RuCo2W [Cmcm]; r2SCAN meta-GGA; shear modulus: 146 GPa; Young modulus: 367 GPa
Au2PtBaCs [Cmcm]; r2SCAN meta-GGA; calculated energy band gap: 0.00 eV
Fe2Ni11O14 [P-1], (1-10)-oriented surface; r2SCAN meta-GGA; γ_surf: 1.21 J m⁻²
ordered Na0.5Li0.5La3Co2ZnB2 [P4mm]; r²SCAN+rVV10; ΔH_f: -0.29 eV/atom